Task: estimate the RPBE on r2SCAN+rVV10 geometries result for a shorted capacitor of wurtzite Al0.67Sc0.33N (0001) on Pt(111) and under Au(111) (8 cation planes thick, ordered alloy with zigzag chains of the rarer cation, fcc Pt and fcc Au strained to fit the film, abrupt single-domain model) (remark: not checked against measurements).
Answer: change in mean electron barrier of both interfaces on polarization reversal (P_up − P_down) -0.56 eV and ΔE (P_up state minus P_down state) -0.19 J/m²

Task: estimate the PBEsol on r2SCAN+rVV10 geometries result for a shorted capacitor of wurtzite Al0.67Sc0.33N (0001) on Mo(110) and under Al(111) (8 cation planes thick, ordered alloy with zigzag chains of the rarer cation, bcc Mo and fcc Al strained to fit the film, abrupt single-domain model) (remark: not checked against measurements; an electrode reconstructed).
Answer: change in mean electron barrier of both interfaces on polarization reversal (P_up − P_down) -0.18 eV and ΔE (P_up state minus P_down state) 0.12 J/m²